Simulation summary

* amorphous HfO₂ film surface with an areal OH density of 6.7/nm², reaction [C4H9O3P]H* + Hf(OtBu)4 → [C4H9O3P]Hf(OtBu)3* + tBuOH (Hf(OtBu)4 = tetrakis(tert-butoxo)hafnium) at a full inhibitor layer of butylphosphonic acid (bound by BuPO3H2 + OH* → PC4H10O3* + H2O; 3.3 per nm²), less one molecule per cell,, 1.19 nm² cell, gas at 10 Pa: transition-state theory on optB88-vdW//r2SCAN+rVV10 (remark: not checked against measurements; crowded by its periodic images; one patch of a glass that a learned potential made; with estimated vibrations) Arrhenius Ea of the reaction from the adsorbed state at 250 °C 0.81 eV, log10 of the rate constant from the adsorbed state in s⁻¹ at 250 °C 2.9
* amorphous Si3N4 with 4.3 NH2 and 4.3 NH per nm², reaction N-H* + MoO2Cl2 → N-MoO2Cl* + HCl at a full inhibitor layer of HCOOH (bound by HCOOH + NH2* → CHO2* + NH3; 4.3 per nm²), less one molecule per cell,, 1.16 nm² cell, gas at 10 Pa: transition-state theory on r2SCAN+rVV10 (remark: not checked against measurements; its edge-sharing tetrahedra may be unusually reactive; one patch of a glass that a learned potential made; the slab has a lower form; with estimated vibrations) Arrhenius Ea of the reaction from the adsorbed state at 400 °C 1.25 eV, log10 of the pre-exponential factor for the reaction from the adsorbed state in s⁻¹ at 400 °C 13.2, log10 of the rate constant from the adsorbed state in s⁻¹ at 400 °C 3.8, log10 of the rate constant of the reverse reaction in s⁻¹ at 400 °C 7.7, EA (Arrhenius) for volatile product desorption at 400 °C 0.44 eV, log10 of the attempt frequency for desorption of the volatile product in s⁻¹ at 400 °C 14.7
* amorphous SiO₂ film surface with an areal OH density of 4.1/nm², reaction O-H* + Hf(MeCp)2Me2 → O-Hf(MeCp)2Me* + CH4 (Hf(MeCp)2Me2 = dimethylbis(methylcyclopentadienyl)hafnium) at a full inhibitor layer of bis(dimethylamino)dimethylsilane (bound by SiMe2(NMe2)2 + H* → SiC4H12N* + C2H7N; 2.1 per nm²), less one molecule per cell,, 1.45 nm² cell, gas at 10 Pa: transition-state theory on rev-vdW-DF2//r2SCAN+rVV10 (remark: not checked against measurements; one patch of a glass that a learned potential made; the reference layer relaxed to a lower form; the slab has a lower form; with estimated vibrations) Arrhenius Ea of the reaction from the adsorbed state at 250 °C 0.87 eV, log10 of the rate constant from the adsorbed state in s⁻¹ at 250 °C 3.5, log10 of the rate constant of the reverse reaction in s⁻¹ at 250 °C -8.3, log10 of the reactive sticking probability at 250 °C -8.2
* amorphous Al₂O₃ film surface with an areal OH density of 7.2/nm², reaction O-H* + MoO2Cl2 → O-MoO2Cl* + HCl at a full inhibitor layer of bis(dimethylamino)dimethylsilane (bound by SiMe2(NMe2)2 + H* → SiC4H12N* + C2H7N; 1.8 per nm²), less one molecule per cell,, 1.11 nm² cell, gas at 10 Pa: transition-state theory on optB88-vdW//r2SCAN+rVV10 (remark: not checked against measurements; one patch of a glass that a learned potential made; the slab has a lower form; with estimated vibrations) Arrhenius Ea of the reaction from the adsorbed state at 400 °C 0.65 eV, log10 of the rate constant from the adsorbed state in s⁻¹ at 400 °C 8.3, log10 of the rate constant of the reverse reaction in s⁻¹ at 400 °C 8.5, EA (Arrhenius) for volatile product desorption at 400 °C 0.49 eV, log10 of the desorption rate constant of the gaseous product in s⁻¹ at 400 °C 11.8, log10 of the reactive sticking probability at 400 °C -0.1